Simulation summary

Ca<sub>2</sub>Au<sub>2</sub>In<sub>3</sub>Al (Cm, #8) was studied in r2SCAN, where its abs. cross section per particle volume (small sphere in water, 400–700 nm) equals 13 μm²/μm³ and its abs. cross section per particle volume (small sphere in water, 700–1350 nm) equals 5.6 μm²/μm³. ZrTiCu2 (Fm-3m) was studied in r2SCAN, where its mean Zr Bader volume equals 14.9 Å^3, its mean Ti Bader volume equals 12.2 Å^3 and its mean Cu Bader volume equals 18.4 Å^3. Within r2SCAN, W5RuIr6 (Immm) is found to have a mean Bader charge on tungsten atoms of 0.97 e, a mean Bader charge on ruthenium atoms of 0.01 e and a mean Bader charge on iridium atoms of -0.81 e. MgAtBr (C2/m, #12) was studied in r2SCAN+rVV10 shifted to the HSE06 gap, where its RI at 589 nm (vibration direction 19° from a) equals 2.10, its RI at 589 nm (41° from the c axis) equals 2.13 and its refractive index along the b axis at 589 nm equals 2.16. Within r2SCAN+rVV10, Cs3Cd2GeBr9 (P-3m1) is found to have a mean Cs Bader volume of 38.9 Å^3, a mean Cd Bader volume of 16.6 Å^3, a mean Ge Bader volume of 16.6 Å^3 and a mean Br Bader volume of 36.8 Å^3. Within r2SCAN, Ba<sub>3</sub>Sr<sub>3</sub>Ag<sub>4</sub> (Amm2, #38) is found to have an interband contribution to ε<sub>2</sub> at 0.5 eV of 63, an interband contribution to ε<sub>2</sub> at 0.75 eV of 47, an interband contribution to ε<sub>2</sub> at 1 eV of 36, an interband contribution to ε<sub>2</sub> at 1.25 eV of 22, an interband contribution to ε<sub>2</sub> at 1.5 eV of 15 and an interband contribution to ε<sub>2</sub> at 2 eV of 8.0. Zr<sub>2</sub>TaRh<sub>3</sub> (Immm, #71) was studied in r2SCAN, where its mean Zr Bader volume equals 14.0 Å^3, its mean Ta Bader volume equals 13.3 Å^3 and its mean Rh Bader volume equals 21.4 Å^3. Within r2SCAN+rVV10, Cs<sub>2</sub>PuS<sub>3</sub> (P2<sub>1</sub>/m, #11) is found to have a volume per atom of 32.1 Å3/atom.